Calculated properties

Ba3GeO5 (I4/mcm), electrons
functional: r2SCAN + SOC
Seebeck coefficient at 900 K and a carrier concentration of 1e+18 cm⁻³: -666 μV K⁻¹
Seebeck coefficient at 900 K and a carrier concentration of 1e+19 cm⁻³: -469 μV K⁻¹
Seebeck coefficient at 900 K and a carrier concentration of 1e+20 cm⁻³: -288 μV K⁻¹
Seebeck coefficient at 900 K and a carrier concentration of 1e+21 cm⁻³: -140 μV K⁻¹